Simulation summary

The (20-21) surface of LaNi6Ge4 in P-6m2 was studied in DFT-r2SCAN (remark: on the NiGe side of (20−21), with the saddle 0.45 eV below the gas), where its H2O dissociation barrier starting from the gas-phase molecule at the r2SCAN level equals 0.00 eV.
Within DFT-r2SCAN, a (001)-oriented surface of monoclinic MoIrPt2 in C2/m, #12 (remark: on (001), O next to Ir, H to Pt) is found to have a H2O dissociation barrier starting from the gas-phase molecule at the r2SCAN level of 0.34 eV, a r²SCAN barrier height ΔE‡ for dissociating adsorbed H2O of 0.89 eV, a transition-state energy ETS for dissociative adsorption of H2O (r²SCAN) of 0.34 eV and a H2O dissociated-state energy with the fragments next to each other (r2SCAN meta-GGA) of 0.12 eV.
A (0001)-oriented surface of rhombohedral Ca3Si8H in R-3m, #166 was studied in DFT-r2SCAN (remark: on (0001), with the saddle 0.02 eV below the gas), where its H2O dissociation barrier starting from the gas-phase molecule at the r2SCAN level equals 0.00 eV.
Within DFT-r2SCAN, the (11-21) surface of Ni6BP2 in P-62m (remark: on the NiB side of (11−21), next to Ni) is found to have a H2O dissociation barrier starting from the gas-phase molecule at the r2SCAN level of 0.21 eV, a r²SCAN barrier height ΔE‡ for dissociating adsorbed H2O of 0.83 eV, a transition-state energy ETS for dissociative adsorption of H2O (r²SCAN) of 0.21 eV and a H2O dissociated-state energy with the fragments next to each other (r2SCAN meta-GGA) of -0.70 eV.
Within DFT-r2SCAN, a (0001)-oriented surface of hexagonal Zr12Pb5C8 in P63/mmc, #194 (remark: on (0001), next to Pb) is found to have a H2O dissociation barrier starting from the gas-phase molecule at the r2SCAN level of 1.44 eV, a r²SCAN barrier height ΔE‡ for dissociating adsorbed H2O of 1.54 eV, a transition-state energy ETS for dissociative adsorption of H2O (r²SCAN) of 1.44 eV and a H2O dissociated-state energy with the fragments next to each other (r2SCAN meta-GGA) of 1.05 eV.
A (100)-oriented surface of orthorhombic Rb2MgAlGe2 in Pmma, #51 was studied in DFT-r2SCAN (remark: on (100), with the saddle 0.57 eV below the gas), where its H2O dissociation barrier starting from the gas-phase molecule at the r2SCAN level equals 0.00 eV.
Within DFT-r2SCAN, a (0001)-oriented surface of rhombohedral Zr3Sn2C2 in R-3m, #166 (remark: on (0001), next to Sn) is found to have a H2O dissociation barrier starting from the gas-phase molecule at the r2SCAN level of 0.37 eV, a r²SCAN barrier height ΔE‡ for dissociating adsorbed H2O of 0.57 eV, a transition-state energy ETS for dissociative adsorption of H2O (r²SCAN) of 0.37 eV and a H2O dissociated-state energy with the fragments next to each other (r2SCAN meta-GGA) of -0.34 eV.
A (100)-oriented surface of orthorhombic BaCa2Ru2O7 in Cmc21, #36 was studied in DFT-r2SCAN (remark: on (100), with the saddle 1.06 eV below the gas), where its H2O dissociation barrier starting from the gas-phase molecule at the r2SCAN level equals 0.00 eV.